First-principles data

Q: What does HISS give for the •Si≡N3 defect near the Si3N4/GaN(1-100) interface (4.5 Å into the a-Si3N4 from interface 1) (remark: one site in one model; a metastable level in HSE06; the same calculation in HSE06 missed its lab check)?
A: The trap energy ET − EV for the +1/0 transition, with respect to the GaN valence band is 3.59 eV and the trap energy ET − EV for the 0/-1 transition, with respect to the GaN valence band is 3.78 eV.

Q: What does r²SCAN give for Co on In's site in InAl3P4 in P-43m (an ordered alloy) (remark: this charge state isn't settled)?
A: The closest cobalt–phosphorus distance, charge state 0 is 2.29 Å and the off-center displacement of Co (charge state 0) is 0.01 Å.

Q: What does harmonic transition-state theory on rev-vdW-DF2 give for H loss from Si3H8* to form SiH3SiH2SiH2* and H* on the Si-terminated (111) facet of C54-type TiSi2 already bearing 15.4 F adatoms per nm² (supercell area of 1.36 nm²) (remark: this method missed its lab check on clean surfaces' barriers; the surface itself rearranges; the layer rearranges into a lower form than its reference; an adsorbed state may be short-lived; it may split as it lands; the layer has a lower arrangement that the search missed; counts from the reactant's rearranged layer; may include a further rebuilding of the surface)?
A: The log₁₀ of the forward rate constant kf (s⁻¹) at 200 °C is -3.3, the log₁₀ of the forward rate constant kf (s⁻¹) at 300 °C is -0.7 and the log₁₀ of the forward rate constant kf (s⁻¹) at 400 °C is 1.1.

Task: estimate the rev-vdW-DF2 result for SiClCH3* → SiCH3* + Cl* on the Ni/Si-terminated NiSi(010) surface (lattice parameters b < a < c) (remark: this method missed its lab check; the surface itself rearranges; the barrier may be too low, as DFT didn't follow the whole path).
Answer: activation barrier relative to the adsorbed reactant 0.41 eV

Task: estimate the HSE result for an O vacancy near the monoclinic-HfO2(001)/amorphous-SiO2 interface (located in the monoclinic-phase HfO2, 2.5 Å off interface #1) (remark: one site in one model; a metastable level; this method missed its lab check).
Answer: (+2/+1) charge transition level above the VBM of monoclinic HfO2 3.60 eV and (+1/0) charge transition level above the VBM of monoclinic HfO2 3.46 eV

Q: What does r2SCAN+rVV10 give for an m-Hf0.5Zr0.5O2 (001) slab in vacuum (P21/c, 2 cation layers) (hafnium planes alternating with zirconium planes, each surface having 2 oxygen atom(s) per 27 Å² cell replaced with 2 fluorine atoms apiece) (remark: not checked against measurements)?
A: The (d_1,2 − d_bulk)/d_bulk for cation planes numbered from the face with higher E_vac is 1.9 %.

Task: estimate the ωB97X-D3(BJ) result for the gas-phase reaction CoCp2 + SiCl(OSiH3)3 → CoCpCl + Si(OSiH3)3(cyclo[CHCHCHCHCH]) (second reactant: a molecular model of a chloride; surface modeled: silica).
Answer: entropy of activation at 298 K and 1 bar (doublet pathway, from separated reactants) -237.3 J/(mol K) and ZPVE term in the enthalpy barrier for the doublet channel with respect to infinitely separated reactants 11.5 kJ/mol

Q: What does RPBE//rev-vdW-DF2 give for MoH2Cp2 adsorbed on Mo/Si-terminated tetragonal MoSi2(110) (remark: the same calculation in rev-vdW-DF2 missed its lab check)?
A: The binding energy to the surface (negative if bound) is -0.80 eV and the formation energy, ΔE_form, using solid Mo, CH4 gas and H2 gas as references is 12.32 eV.

Q: What does rev-vdW-DF2 give for the Cl2 adsorption complex on clean Cu(100) (coverage 0.99 per nm², reacted: split into 2 × Cl (on Cu), 1 Cl-Cl bond opened) (remark: the same calculation in r2SCAN+rVV10 missed its lab check)?
A: The reactive adsorption energy from the gas (negative if exothermic) is -4.31 eV.

Task: estimate the PBEsol on rescaled r2SCAN geometries result for a suspended (0001)-oriented film, 3.02 nm in thickness, of Mo1 P1 in P-6m2, hexagonal (19 atomic layers, Mo-terminated on both sides, ordered H adlayer of 5.5 atoms/nm² on the top surface, T = 300 K, transport along [1-100]) (remark: not checked against measurements).
Answer: ballistic Landauer conductance per width 22.7 G₀/nm, Sharvin conductance per unit cross section GSh/A 0.585 ×10¹⁵ S/m², per-area ballistic conductance ratio (G/A)/(G/A)_bulk 0.944, conductivity relative to bulk at the same constant relaxation time 0.633 and ballistic conductance relative to the clean film along the same crystal direction 0.932

Q: What does r2SCAN + harmonic transition-state theory give for a Si dangling bond (backed by three Si) near the interface of HfO2 on Si(001) (0.6 Å into the Si from interface 1, the upper (001) face of Si against HfO2, total charge -1, reaction: Si-H → H in one of that atom's back bonds) (remark: one path at one site in one model; a carrier stays in the bands, so the reacting atoms have another charge; only H's modes are counted; no tunnelling; the same calculation in HSE06 missed its lab check)?
A: The forward kinetic isotope effect, kH/kD, at 125 °C is 1.8 and the forward kinetic isotope effect, kH/kD, at 400 °C is 1.6.

Q: What does r²SCAN give for Al-site Ca complexed with interstitial H in Al1 N1 (net magnetization 1 μB (q = -1), 0 μB (q = -2)) (remark: one charge is never the lowest (negative U); the pair isn't bound at some charges; such energies were too low in their lab check)?
A: The vertical emission energy for radiative electron capture at charge state -1 is 1.30 eV, the vertical photoionisation energy for electron release from charge state -2 is 3.58 eV, the vertical photoluminescence energy for hole capture at charge -2 is 1.33 eV and the vertical photoionization energy for hole emission from charge state -1 is 3.60 eV.

Task: estimate the r2SCAN+rVV10 result for the Sn adatom on single-layer 1T-PtSe2 (remark: this method missed its lab check on metal adatoms; may depend on the cell and k-mesh).
Answer: adsorption energy relative to the free atom (negative = bound) -1.658 eV

Task: estimate the r2SCAN ΔSCF on r2SCAN+rVV10 geometries result for a surface O atom (bonded to Ga, and to W of the adsorbate; 0.5 Å below the adsorbate-free surface's top heavy atom) beside the adsorbed product of the step O-H* + O-W(NtBu)2(NMe2)* → (O)2W(NtBu)2* + HNMe2 (earlier: W(NtBu)2(NMe2)2 binds at O-H and loses NMe2 as HNMe2) on amorphous InGaZnO4 with 6.9 OH groups/nm² (adsorbate coverage of 0.86 per nm²) (remark: its lab check passed, but had no case like this; one small patch, and a learned potential made the glass; the surface is metastable, as it has a lower form; the product may have lower forms).
Answer: O 1s core ionization energy (relative to the vacuum level of the surface with no adsorbate, calibrated using one experimental peak) 535.46 eV, O 1s chemical shift referenced to the substrate's own O 1s line 0.91 eV, initial-state contribution to the O 1s core-level shift relative to the substrate peak 0.64 eV and ΔBE_final(O 1s) vs. substrate peak 0.27 eV

Q: What does DD-PBE0 on HSE06 geometries give for interstitial W in corundum (Al2O3) (charge +2, spin 1, about S6 symmetry, nucleus: W with 6 O at 2.08 Å and 2 Al at 2.31 Å, part of the defect and with the most spin)?
A: The spin density integrated over the atom's Voronoi cell is 1.459 electrons.

Q: What does DLPNO-CCSD(T)/CBS//B3LYP-D4 plus ωB97M-V/SMD solvation give for the aqueous etching reaction in which HF acts with HCl to split the Si–N bond of SiH(OH)2-NHSiH3 (a model cluster for Si3N4) (3 extra explicit H2O, [preassociated etchant] = 1 M, associative mechanism) (remark: this method missed its lab check; the change with temperature is unreliable; ωB97M-V's Si-N barriers are far below those from measured etch rates)?
A: The log10 of the reaction rate per bond in 1/s from the Eyring equation at 80 °C with the preassociated etchant complex at 1 M is 7.7.

Q: What does binary-encounter-Bethe (BEB) theory on G0W0 levels//ωB97X-D3(BJ) give for gaseous WOBr2 (name: dibromooxotungsten) (remark: not checked against measurements; a ground state's spin is unsure)?
A: The total electron ionization cross section at 70 eV is 14.6 Å², the total electron ionization cross section at 100 eV is 14.0 Å², the total electron ionization cross section at 200 eV is 10.9 Å², the total electron ionization cross section at 500 eV is 6.30 Å² and the total electron ionization cross section at 1000 eV is 3.80 Å².

Q: What does G0W0@ωB97X-D3(BJ)//ωB97X-D3(BJ) give for gaseous SF5Cl (name: chloropentafluorosulfur)?
A: The EB of occupied level 7 (numbered from the HOMO, degenerate levels grouped) is 18.1 eV, the EB of occupied level 8 (numbered from the HOMO, degenerate levels grouped) is 18.9 eV and the EB of occupied level 9 (numbered from the HOMO, degenerate levels grouped) is 19.4 eV.

Q: What does r²SCAN give for Al-site Sc in Al1 Rh1 in Pm-3m, cubic (chemical-potential range limited by precipitation of the pure elements or by vacancies forming spontaneously, without other compounds as competing phases) (remark: not checked against measurements)?
A: The solution energy of Sc under Rh-rich conditions, relative to bulk Sc is -2.03 eV and the solution energy of Sc under Al-rich conditions, relative to bulk Sc is -0.24 eV.

Task: estimate the r²SCAN result for an O atom (bonded to 1 In and 2 Zn at 1.90 to 2.07 Å) in amorphous indium zinc oxide with an atomic In:Zn ratio of 1:2 (melt-quench model no. 6, without defects) (remark: such values missed their lab check; a learned potential made the glass).
Answer: ¹⁷O quadrupolar coupling constant C_Q 5.34 MHz and EFG tensor asymmetry 0.33

Task: estimate the harmonic transition-state theory on RPBE//rev-vdW-DF2 result for the step ZrCl4* + AlI3* → AlClI3* + ZrCl3* on ZrAl3(110) (D0_23 structure, Al-terminated) (remark: a lower path, on which other bonds change too, may exist; a much lower path may exist; further bonds break past the saddle).
Answer: log10 of the forward rate constant in s⁻¹ at 200 °C, per site at unit coverages -10.1, log10 of the forward rate constant in s⁻¹ at 300 °C, per site at unit coverages -6.0, log10 of the forward rate constant in s⁻¹ at 400 °C, per site at unit coverages -3.1 and lg(k_rev/s⁻¹) at 300 °C, site-normalised, unit coverages 4.4

Task: estimate the ωB97M-V//ωB97X-D3(BJ) result for gaseous Sc(tBu)Cl2 (name: (tert-butyl)dichloroscandium).
Answer: contribution of carbon 2p atomic orbitals to the molecular orbital that loses an electron on vertical ionization 57 %, contribution of scandium 3d atomic orbitals to the molecular orbital that loses an electron on vertical ionization 15 %, contribution of hydrogen 1s atomic orbitals to the molecular orbital that loses an electron on vertical ionization 15 %, weight of the vertical-ionisation hole orbital outside the span of the occupied free-atom shells 7 % and hole-orbital RMS radius (vertical ionisation) 1.7 Å

Task: estimate the optB88-vdW//rev-vdW-DF2 result for the reaction SiBr2* → SiBr* + Br* on Si-terminated Mo5Si3(110) (remark: not checked against measurements).
Answer: ΔE_rxn (species adsorbed separately) -0.44 eV

Q: What does r²SCAN give for Bi on Nb's site in amorphous NbN (mean over sites) (remark: not checked against measurements; a learned potential made the glass)?
A: The substitutional formation energy referenced to bulk Bi and bulk Nb is 4.81 eV.

Task: estimate the ωB97M-V/SMD//B3LYP-D4 result for the oxidation of the Si–Si bond in the silicon cluster model SiF3-SiH3 by ClO⁻ in aqueous solution (stepwise oxidation mechanism, 3 additional explicit waters, etchant concentration 1 mol/L) (remark: this method missed its lab check; only the oxidant's O transfer was searched, and its Cl transfer may be much faster).
Answer: overall free-energy barrier ΔG‡ (25 °C, largest climb from the reactants or any earlier minimum) 60.2 kJ/mol and decadic logarithm of the Eyring–Polanyi rate per bond in s⁻¹ at 25 °C with etchant at 1 mol dm⁻³ 2.2

Q: What does r2SCAN+rVV10 give for the band of the wag of NH2 bonded to Hf (mixed with the torsion of NH2 bonded to Hf; one mode per cell) at the reacting site after the step N-HfCl2(NH2)* + NH3 → N-HfCl(NH2)2* + HCl (earlier: HfCl4 binds at N-H and loses Cl as HCl, then NH3 replaces the grafted group's Cl with NH2, releasing HCl) on NH2/NH-terminated β-Si3N4(0001) (6.0 NH2 nm⁻², 6.0 NH nm⁻²) (1.5 nm² surface cell) (remark: not checked against measurements; the product may have lower forms; less sure, as it couples to atoms that were held)?
A: The IR intensity per cell from the dynamic dipole normal to the surface is 24 km/mol.

Task: estimate the binary-encounter-Bethe (BEB) theory on G0W0 levels//ωB97X-D3(BJ) result for gaseous H2S (name: hydrogen sulfide) (remark: this method missed its lab check).
Answer: peak total electron-impact ionisation cross-section 4.68 Å²

Task: estimate the r2SCAN ΔSCF on r2SCAN+rVV10 geometries result for a C atom (bonded to H, 2 C and Ru; one of 5 alike) of intact adsorbed RuCp2 on adsorbate-free Ru(0001) (adsorbate coverage of 0.99 per nm²) (remark: not checked against measurements; partly dissociated, with a bond stretched by over 18%).
Answer: initial-state part of the C 1s shift (relative to C bonded to H, 2 C and Ru in gaseous RuCp2, after adding the adsorbate-free surface's work function) 2.11 eV

Task: estimate the r²SCAN result for the Zr vacancy in zircon (ZrSiO4) (net magnetization 2 μB (q = +2), 1 μB (q = +1)) (remark: the spin is unsure; such energies were too low in their lab check).
Answer: vertical emission energy for radiative electron capture at charge state +2 4.39 eV and vertical photoionization energy for hole emission from charge state +2 0.85 eV

Q: What does HSE06 on r2SCAN+rVV10 geometries give for polar orthorhombic (Pca21) HfO2 with Gd on 6.25% of the cation sites and compensating vacancies on 1.56% of the O sites ((111) film at +2% biaxial strain, one quasi-random Hf30Gd2O63 cell, uniform polarization reversal with oxygen crossing the cation planes, through Pbcm) (remark: 4f levels left out)?
A: The calculated E_gap (at the transition state) is 4.96 eV.

Q: What does HSE06+D3(BJ)//r2SCAN+rVV10 give for Nb_4 cluster on the clean GaAs(110) surface (no reaction with the surface) (remark: the same calculation in r2SCAN+rVV10 missed its lab check; a much lower form counts as reacted only by a slightly stretched bond; a larger cell may hold a lower, longer shape; rests on an intact structure that is metastable against reacting with the surface; the flat form isn't level)?
A: The E_upright/heaped − E_flat is 0.59 eV.

Task: estimate the r2SCAN+rVV10 result for Ca adatom on a free-standing 1T-HfSe2 monolayer with a nearest-neighbour Se divacancy across the layer, one vacancy in the top and one in the bottom face (remark: this method missed its lab check; may not be converged; the empty opening is metastable).
Answer: penetration transition-state energy vs. free atom -1.50 eV, E_f of the penetration transition state (μ_Ca = bulk Ca) 0.74 eV and transition-state energy for passing through the sheet, relative to an adatom on the pristine sheet 1.96 eV